| Crystal | Symmetry | Case | Functional | Remark | Result |
|---|---|---|---|---|---|
| CdZn2Te3 | I-4m2 | +3% shear strain between [001] and [110] | DFT-PBE | - | strain-induced change in total energy 2.170 meV atom⁻¹; shear stress τ 0.733 GPa |
| silicon dioxide (SiO2) | P6_422, #181 | +3% isotropic strain within the (0001) plane | DFT-PBEsol | - | strain-induced change in total energy 10.48 meV atom⁻¹; mean in-plane stress σ∥ (positive = tensile) 4.221 GPa |
| Li2Nb2O7Sr | I4/mmm, #139 | -1% isotropic strain within the (001) plane | DFT-PBEsol | - | strain-induced change in total energy 2.566 meV atom⁻¹; mean in-plane stress σ∥ (positive = tensile) -3.462 GPa |
| rhombohedral Sb | R-3m | +2.25% biaxial strain in the (11-20) plane | PET-MAD-S 1.6 (machine-learned potential) | - | strain-induced change in total energy 6.105 meV atom⁻¹; mean in-plane stress σ∥ (positive = tensile) 1.361 GPa |
| HfPtSe4 | P2/m, #10 | biaxially strained by +3% in the (100) plane, cell otherwise fixed | rev-vdW-DF2 | - | strain-induced change in total energy 16.75 meV atom⁻¹; mean in-plane stress σ∥ (positive = tensile) 3.573 GPa |
| O6Sr2TiZr | I4/m, #87 | uniaxially strained by -1% along [001] | PET-MAD-S 1.6 (machine-learned potential) | - | strain-induced change in total energy 1.173 meV atom⁻¹; longitudinal stress in uniaxial tension (+) or compression (−) -2.891 GPa |
| 2H-cuprous aluminate | - | +2.4% isotropic strain within the (0001) plane | rigid-ion Morse (force field) | - | strain-induced change in total energy 12.92 meV atom⁻¹; mean in-plane stress σ∥ (positive = tensile) 8.334 GPa |
| La2OSe2 | P21/c | +1.6% biaxial strain in the (001) plane | PET-MAD-S 1.6 (machine-learned potential) | - | strain-induced change in total energy 3.681 meV atom⁻¹; mean in-plane stress σ∥ (positive = tensile) 1.529 GPa |
| tetragonal PTO | P4mm, #99 | +1.2% isotropic strain within the (100) plane | PET-MAD-S 1.6 (machine-learned potential) | - | strain-induced change in total energy 1.388 meV atom⁻¹; mean in-plane stress σ∥ (positive = tensile) 1.380 GPa |
| NbO8Sc2Ta | P2, #3 | uniaxial strain ∥ [100]: +2.4%, transverse dimensions constant | DFT-PBEsol | - | strain-induced change in total energy 5.283 meV atom⁻¹; longitudinal stress in uniaxial tension (+) or compression (−) 6.556 GPa |
| N6Nb4TiZr | C2, #5 | biaxially strained by +1.6% in the (001) plane, cell otherwise fixed | PET-OMAD-S (machine-learned potential) | - | strain-induced change in total energy 9.878 meV atom⁻¹; mean in-plane stress σ∥ (positive = tensile) 9.012 GPa |
| SrCaZr2O6 | I-42m | +2% uniaxial strain along [001] | DFT-PBEsol | - | strain-induced change in total energy 4.973 meV atom⁻¹; longitudinal stress in uniaxial tension (+) or compression (−) 5.969 GPa |
| EuGe2Pd2 | P4/nmm, #129 | -1.5% isotropic strain within the (110) plane | PET-OMat-S (machine-learned potential) | - | strain-induced change in total energy 2.085 meV atom⁻¹; mean in-plane stress σ∥ (positive = tensile) -1.055 GPa |
| delta3-molybdenum mononitride | - | biaxially strained by +2.4% in the (0001) plane, cell otherwise fixed | DFT-PBE | doubtful | strain-induced change in total energy 23.87 meV atom⁻¹ |
| GeSi7 | R3 | +2.4% biaxial strain in the (0001) plane | GFN1-xTB (tight binding) | - | strain-induced change in total energy 8.619 meV atom⁻¹; mean in-plane stress σ∥ (positive = tensile) 2.636 GPa |
| gallium(III) oxide (Ga2O3) | R-3, #148 | uniaxial strain ∥ [0001]: +2.4%, transverse dimensions constant | DFT-PBE | doubtful: it includes the strain energy of another functional's geometry | strain-induced change in total energy -5.686 meV atom⁻¹ |